At the hybrid DFT (HSE06) level, Y2NiZn (P4/mmm) (remark: doubtful) shows a mean Fermi velocity of 5.847 10⁵ m/s.

According to rVV10, GaPtLaAl2 (I4mm, #107) has a volume of 20.7 Å³ per atom.